Task: estimate the DFT (r2SCAN) result for an O atom (bonded to 1 In, 1 Ga and 1 Zn; 3.66 Å from the defect) at interstitial H (charge +1; as a hydroxyl; nearest metals Ga at 2.4 Å, In at 2.7 Å, In at 2.7 Å, Ga at 3.0 Å and Zn at 3.3 Å) in amorphous In-Ga-Zn-O (In:Ga:Zn = 1:3:2) (remark: not checked against measurements; a learned potential made the glass; without the cell's charged background, about 0.2 eV higher per unit of positive charge; with the core hole its sign may differ).
Answer: O 1s binding energy shift without final-state effects, relative to the O average in the defect-free film -0.29 eV and initial-state oxygen 1s core-electron binding energy minus that of the same atom without the defect 0.15 eV

Task: estimate the DFT (r2SCAN) result for an O atom (bonded to 2 In and 2 Zn; 3.98 Å from the defect) at interstitial H (charge -1; as H on metal; nearest metals In at 1.9 Å, In at 2.1 Å, In at 2.8 Å, In at 2.8 Å and Zn at 2.9 Å) in low-density a-InGaZnO4 model with ρ = 4.75 g·cm⁻³ (remark: not checked against measurements; a learned potential made the glass; the structure isn't a minimum in HSE06; usually not the lowest form at this charge; without the cell's charged background, about 0.2 eV higher per unit of positive charge; with the core hole its sign may differ).
Answer: O 1s binding energy shift without final-state effects, relative to the O average in the defect-free film -0.24 eV and initial-state oxygen 1s core-electron binding energy minus that of the same atom without the defect -0.20 eV

Q: What does DFT (r2SCAN) give for an O atom (of a hydroxyl; neighbours Zn at 1.94 Å (which has 4 O), Zn at 2.05 Å (4 O), Zn at 2.07 Å (4 O); H at 1.003 Å; 1.0 Å from the defect) at interstitial H (charge +1; as a hydroxyl; nearest metals Zn at 2.4 Å, Zn at 2.4 Å, Zn at 2.6 Å, Zn at 2.8 Å and Zn at 2.8 Å) in gallium zinc oxide (amorphous, 1 Ga per 5 Zn) (remark: not checked against measurements; a learned potential made the glass; includes a lasting rearrangement of the glass; without the cell's charged background, about 0.2 eV higher per unit of positive charge; with the core hole its sign may differ)?
A: The O 1s binding energy shift without final-state effects, relative to the O average in the defect-free film is 1.07 eV and the initial-state oxygen 1s core-electron binding energy minus that of the same atom without the defect is 1.10 eV.

Task: estimate the DFT (r2SCAN) result for an O atom (bonded to 1 Ga and 2 Zn; 3.91 Å from the defect) at an O vacancy holding two H (charge 0; as two H on metals; the missing O was bonded to 1 Ga and 3 Zn; nearest metals Zn at 1.6 Å, Ga at 1.9 Å, Zn at 1.9 Å, Zn at 3.0 Å and Zn at 3.2 Å) in amorphous Ga-Zn oxide (Ga:Zn = 1:2) (remark: not checked against measurements; a learned potential made the glass; with the core hole its sign may differ).
Answer: O 1s binding energy shift without final-state effects, relative to the O average in the defect-free film -0.02 eV and initial-state oxygen 1s core-electron binding energy minus that of the same atom without the defect 0.16 eV